First-principles data

r²SCAN run on zinc telluride, Hᵢ defect, charge -1, C2v symmetry, atom: the defect's H, with 2 Zn as neighbours finished: bond angle Zn-H-Zn = 114 degrees